Calculated properties

orthorhombic MgKCl3 by G₀W₀@r2SCAN -> calculated difference between the direct and fundamental G0W0 band gaps without excitonic effects 0.00 eV
monoclinic thallium aluminum telluride TlAlTe2 (C2), spin-paired calculation by DFT-r2SCAN -> ρ 5.66 g cm⁻³, cohesive energy per atom 3.06 eV per atom
Fe5V3O12 (R3) by r2SCAN+U -> maximum local magnetic moment 3.93 μB, magnetization 0.06 T, E(lowest non-FM order) − E(FM) -179 meV per magnetic atom
Rb2AuAs (Cmcm) by DFT-r2SCAN -> ρ 5.58 g cm⁻³, E_hull (compound itself excluded from the hull) -49 meV/atom, cohesive energy per atom 2.55 eV per atom
trigonal intermetallic La2NiZnPb2 (P3m1) by DFT-r2SCAN -> ρ 8.83 g cm⁻³, E_hull (compound itself excluded from the hull) 58 meV/atom, cohesive energy per atom 3.83 eV per atom, Fermi-level density of states 0.08 per eV per atom
CoMnS2 (Pmc21) by r2SCAN+rVV10 -> E(lowest non-FM order) − E(FM) -230 meV per magnetic atom
Y2SiIBr (P3m1) by r2SCAN+rVV10 -> total magnetic moment per atom 0.00 Bohr magnetons per atom
cubic gold oxide Au2O (Fd-3m), spin-paired calculation by DFT-PBE -> calculated minimum direct band gap 0.93 eV